Computed values

a WS₂/MoS₂/WS₂ trilayer with AbA CaC AcA stacking (bottom to top) (sites lettered from the bottom, anions in capitals, strained to a common lattice) was studied in DFT (LDA) (remark: not checked against measurements; the LDA lacks long-range dispersion), where its interlayer binding energy E_b per interface equals 12.63 meV/Å^2.